1. SnO (Cmce, orthorhombic), relaxed from Cmc2_1: MACE-MPA-0 (machine-learned potential) (remark: doubtful: it includes the strain energy of another functional's geometry) energy relative to the Cmce (form 1) structure -0.050 meV/atom